Calculated properties

RhTa5 (No. 123) | GGA-PBEsol (remark: without LO-TO splitting) | ω_max(Γ): 187 1/cm
GaTa3 (No. 123) | r²SCAN (remark: without LO-TO splitting) | ω_max(Γ): 205 1/cm
Ga2CrS4 (No. 164) | rVV10 (remark: without LO-TO splitting) | ω_max(Γ): 337 1/cm
YAu2Si2 (I4/mmm) | optPBE-vdW (remark: without LO-TO splitting) | ω_max(Γ): 471 1/cm
Al5Cu (No. 12) | GGA-PBEsol (remark: without LO-TO splitting) | ω_max(Γ): 358 1/cm
AuHf4C2P (No. 187) | PET-OMat-S (machine-learned potential) (remark: without LO-TO splitting) | ω_max(Γ): 525 1/cm
Pt3Cu (No. 47) | PET-OMAD-S (machine-learned potential) (remark: without LO-TO splitting) | ω_max(Γ): 206 1/cm
CsFeF6 (R-3m) | B1WC (remark: without LO-TO splitting) | ω_max(Γ): 695 1/cm